Computed values

Within r2SCAN ΔSCF on r2SCAN+rVV10 geometries, a surface O atom (bonded to 4 La; 0.8 Å below the adsorbate-free surface's top heavy atom) beside intact adsorbed acetic acid on pristine (0001) facet of hexagonal-phase La2O3 (adsorbate coverage of 0.83 per nm²) (remark: its lab check passed, but had no case like this; the substrate's O line converged slowly; at best metastable, as a reacted form is lower) is found to have an O 1s initial-state shift vs. the substrate line of -0.25 eV.